[HSE] rhombohedral hafnium nitride (Hf3N) [R-3c, #167], (11-20) face, film thickness 11.0 Å (remark: doubtful: it includes the strain energy of another functional's geometry): surface energy = 2.66 J/m2
[HSE] AlClS, sheet (remark: doubtful): ionization potential = 8.80 eV
[rev-vdW-DF2] intermetallic YPd2Sn, (110) film, approximately 7 Å thick, with Rh on the outermost Pd sites: density of states within about 0.2 eV of the Fermi level = 0.719 states/eV per atom
[SOGGA] trigonal AsB3N2 [P3m1, #156], neutral As vacancy (VAs) (site 1 of 2), 48-atom host supercell: density of states within about 0.4 eV of the Fermi level = 0.090 states/eV per atom
[HISS] MgTi2Pd4Zn [R-3m], neutral Pd vacancy (8-fold site), 32-atom cell: density of states within about 0.4 eV of the Fermi level = 0.556 states/eV per atom
[TPSS] rhombohedral Se2Te [R-3m, #166], sheet, 1-layer: electron affinity = 5.05 eV
[r²SCAN] tetragonal intermetallic Mg3HfPd4 [P4/mmm, #123]: formation energy = -0.72 eV/atom
[r2SCAN+rVV10] cubic intermetallic TiNiCuAl [F-43m, #216], (110) face, film thickness 6.2 Å: density of states within about 0.2 eV of the Fermi level = 0.731 states/eV per atom